Computed values

sapphire (aluminium oxide), point defect Fe_i, charge +3, spin 1/2, about Ci symmetry, nucleus: Al with 6 O at 1.80 to 1.97 Å and 1 Fe at 2.27 Å, 2.27 Å from the atom with the most spin, mean of 2 alike by r2SCAN on HSE06 geometries (remark: the isotropic part lacks core polarization) -> isotropic ²⁷Al HFCC -4.50 MHz, axial part b of the aluminum-27 hyperfine interaction (A∥ = A_iso + 2b) 1.24 MHz